Tl2Zn3Te4 [Ibam], (001) surface by r²SCAN+rVV10 → VBM depth below vacuum 4.26 eV
LiAlO2 [Pnma], (101) surface by r²SCAN+rVV10 → VBM depth below vacuum 4.82 eV
Mn2TiO6 [P42/mnm], (110) surface by r²SCAN → VBM depth below vacuum 7.60 eV
ordered Ga<sub>0.25</sub>Al<sub>0.75</sub>As (102) [I-42m] by r²SCAN → VBM depth below vacuum 5.52 eV
CdAs [Pbca], (100) surface by r²SCAN → VBM depth below vacuum 4.98 eV
Mg<sub>11</sub>Cu<sub>2</sub>Sb<sub>8</sub> (111) [P-1] by r²SCAN → VBM depth below vacuum 3.96 eV
GaSnSbO<sub>6</sub> (110) [P4<sub>2</sub>nm] by r²SCAN → VBM depth below vacuum 7.63 eV
TiSb2O5 [C2/c], (110) surface by r²SCAN+rVV10 → VBM depth below vacuum 6.47 eV
BaRu2O6 [P-31m], (10-11) surface by r²SCAN → VBM depth below vacuum 5.39 eV
dolomite-type MgSn(BO<sub>3</sub>)<sub>2</sub> (10-14) by r²SCAN → VBM depth below vacuum 7.14 eV
Sr<sub>3</sub>CaB<sub>8</sub>O<sub>16</sub> (010) [Pba2] by r²SCAN → VBM depth below vacuum 6.22 eV
rubidium polyphosphate (101) [P-42<sub>1</sub>c] by r²SCAN → VBM depth below vacuum 6.48 eV
NaNbSiO<sub>5</sub> (100) [P2<sub>1</sub>/c] by r²SCAN+rVV10 → VBM depth below vacuum 6.51 eV
ordered CdSb<sub>0.5</sub>As<sub>0.5</sub> (001) [P2<sub>1</sub>2<sub>1</sub>2<sub>1</sub>] by r²SCAN+rVV10 → VBM depth below vacuum 4.63 eV
low-temperature monoclinic barium bismuth oxide (11-2) [P2<sub>1</sub>/c] by r²SCAN → VBM depth below vacuum 5.00 eV
Y2Ge2O7 [P43212], (001) surface by r²SCAN+rVV10 → VBM depth below vacuum 5.96 eV
TiSn<sub>2</sub>O<sub>4</sub> (110) [P4<sub>2</sub>/mbc] by r²SCAN → VBM depth below vacuum 4.95 eV
phosphorus(V) oxide (100) [P4<sub>1</sub>2<sub>1</sub>2] by r²SCAN → VBM depth below vacuum 9.82 eV
ordered CdSb<sub>0.75</sub>As<sub>0.25</sub> (001) [P2<sub>1</sub>] by r²SCAN+rVV10 → VBM depth below vacuum 4.67 eV
zinc(II) sulfide (100) [Pnma] by r²SCAN+D4 → VBM depth below vacuum 6.62 eV [experiment: ZnS (phase not stated): ionisation energy 7.5 eV (photothreshold)]
RaSnF6 [R-3], (11-20) surface by r²SCAN → VBM depth below vacuum 9.55 eV
Ca2BiNbO6 [P21/c], (011) surface by r²SCAN → VBM depth below vacuum 3.68 eV
La<sub>3</sub>AlTe<sub>6</sub> (110) [Cmc2<sub>1</sub>] by r²SCAN → VBM depth below vacuum 4.60 eV
Mg<sub>2</sub>MoO<sub>4</sub> (100) [Fd-3m] by r²SCAN → VBM depth below vacuum 4.28 eV